Calculated properties

Compound; Symmetry; System; Method; Remark; Surface energy [J/m2]; experiment
wurtzite GaAs; P63mc; (11-20) surface, 12.2 Å film; RPBE; doubtful: it includes the strain energy of another functional's geometry; 0.4; GaAs (F-43m): surface energy 0.76 J/m² (single crystal, (110) face, double cantilever beam)